Computed values

At the r2SCAN meta-GGA level, Ca4Ag2BiSbS8 (space group C2/m) (remark: doubtful: the cell and its end members may not have kept one structure) shows a ΔH_mix relative to Ca2AgBiS4 (P2/m) and Ca2AgSbS4 (P2/m) of 0.641 meV/atom.